MgScCu$_{2}$Ag$_{2}$ (space group Imm2, #44) | r2SCAN+D3(BJ)-ATM+SOC | density of electronic states g(E) within roughly 0.4 eV on either side of the Fermi level 0.491 states/eV per atom | energy relative to the composition-weighted average of MgScCu$_{4}$ and MgScAg$_{4}$ in their F$\bar{4}$3m forms 44.22 meV/atom
ordered ZrS$_{1.25}$Te$_{0.75}$ (space group P3m1, #156) | r2SCAN+D3(BJ) | density of electronic states g(E) within roughly 0.4 eV on either side of the Fermi level 0.285 states/eV per atom | Hill shear modulus 18.90 GPa | Young's modulus (Voigt–Reuss–Hill average) 47.47 GPa | stiffness matrix element C11 104.9 GPa | stiffness matrix element C12 23.53 GPa | stiffness matrix element C13 10.77 GPa
W2C (space group I4/mcm) | rev-vdW-DF2 | density of electronic states g(E) within roughly 0.4 eV on either side of the Fermi level 0.517 states/eV per atom
FeB-type HfSi (space group Pnma) | LDA | density of electronic states g(E) within roughly 0.4 eV on either side of the Fermi level 0.282 states/eV per atom
CaFe$_{2}$O$_{3}$ (space group Immm, #71) | PBEsol | density of electronic states g(E) within roughly 0.4 eV on either side of the Fermi level 0.652 states/eV per atom | spin polarization ratio near the Fermi energy -97.44 % | maximum zone-centre vibrational frequency of the computational cell 492.2 cm^-1 | maximum local spin moment 3.481 Bohr magnetons
Sc$_{9}$Hf$_{2}$Zr (space group Immm, #71), uniaxial [010] strain of -1.5% | HSE06 | density of electronic states g(E) within roughly 0.4 eV on either side of the Fermi level 1.235 states/eV per atom | elastic strain energy 0.712 meV/atom | tension-positive uniaxial stress -0.621 GPa
LaRh$_{2}$Zn$_{3}$ (space group P6/mmm, #191) | HSE06 | density of electronic states g(E) within roughly 0.4 eV on either side of the Fermi level 0.396 states/eV per atom
SnGeTe$_{3}$ (space group P$\bar{3}$1m, #162) | HSE06 | density of electronic states g(E) within roughly 0.4 eV on either side of the Fermi level 0.282 states/eV per atom
CuTi$_{2}$P$_{3}$ (space group P$\bar{4}$m2, #115) | r2SCAN+SOC | density of electronic states g(E) within roughly 0.4 eV on either side of the Fermi level 0.455 states/eV per atom
Ba$_{2}$CdIn (space group Immm, #71) | HISS | density of electronic states g(E) within roughly 0.4 eV on either side of the Fermi level 0.620 states/eV per atom
ordered Ba$_{0.25}$Sr$_{0.25}$Ca$_{0.5}$N$_{2}$ (space group P2, #3) | TASK | density of electronic states g(E) within roughly 0.4 eV on either side of the Fermi level 0.462 states/eV per atom
In3Te2S2 (space group C2/m) | HISS | density of electronic states g(E) within roughly 0.4 eV on either side of the Fermi level 0.193 states/eV per atom
HfSi$_{2}$GeSe$_{8}$ (space group Cmm2, #35) | LDA | density of electronic states g(E) within roughly 0.4 eV on either side of the Fermi level 0.443 states/eV per atom
Sr8RuPt3 (space group Pm-3m) | HSE06 | density of electronic states g(E) within roughly 0.4 eV on either side of the Fermi level 0.559 states/eV per atom | Hill shear modulus 12.95 GPa | Young's modulus (Voigt–Reuss–Hill average) 34.36 GPa | stiffness matrix element C11 78.43 GPa | stiffness matrix element C12 10.29 GPa | stiffness matrix element C44 5.86 GPa
BaFe$_{2}$PAs (space group Fmm2, #42) | HISS+SOC | density of electronic states g(E) within roughly 0.4 eV on either side of the Fermi level 0.241 states/eV per atom
HfScAu8Zn2 (space group P-1), at 1.5 GPa | HSE06 | density of electronic states g(E) within roughly 0.4 eV on either side of the Fermi level 0.281 states/eV per atom
NiSn$_{4}$ (space group Fmmm, #69) | HSE06 | density of electronic states g(E) within roughly 0.4 eV on either side of the Fermi level 0.386 states/eV per atom
Zr$_{6}$Ag$_{3}$Al$_{2}$In (space group Cmmm, #65) | PBEsol | density of electronic states g(E) within roughly 0.4 eV on either side of the Fermi level 0.742 states/eV per atom | maximum zone-centre vibrational frequency of the computational cell 290.9 cm^-1 | energy relative to the composition-weighted average of Zr$_{2}$AgAl and Zr$_{2}$AgIn in their P4/mmm forms 7.53 meV/atom
ScTi5 (space group P-62m) | HSE03 | density of electronic states g(E) within roughly 0.4 eV on either side of the Fermi level 0.758 states/eV per atom
Ca3Mg3Ag5Au (space group Cm) | HSE06 | density of electronic states g(E) within roughly 0.4 eV on either side of the Fermi level 0.404 states/eV per atom | energy relative to the composition-weighted average of CaMgAu$_{2}$ and CaMgAg$_{2}$ in their R$\bar{3}$m forms -5.672 meV/atom
PtMn (space group P4/mmm), +2.25% biaxial strain in the (110) plane | r2SCAN | density of electronic states g(E) within roughly 0.4 eV on either side of the Fermi level 0.354 states/eV per atom | maximum zone-centre vibrational frequency of the computational cell 220.1 cm^-1 | maximum local spin moment 4.139 Bohr magnetons | elastic strain energy 11.21 meV/atom | direction-averaged in-plane stress σ$_{ip}$ (positive for tension) 5.131 GPa; vs experiment: unstrained PtMn (P4/mmm): ordered moment 4.3 μB (for Mn, atomically ordered)
GaB$_{2}$N$_{2}$P (space group P3m1, #156), in the AlB$_{2}$N$_{2}$P lattice | LDA (remark: doubtful) | density of electronic states g(E) within roughly 0.4 eV on either side of the Fermi level 0.111 states/eV per atom
Zn$_{2}$InHgAl$_{2}$ (space group P4mm, #99) | rev-vdW-DF2 (remark: doubtful) | density of electronic states g(E) within roughly 0.4 eV on either side of the Fermi level 0.325 states/eV per atom
Nb2WCN2 (space group Pm) | r2SCAN | density of electronic states g(E) within roughly 0.4 eV on either side of the Fermi level 0.163 states/eV per atom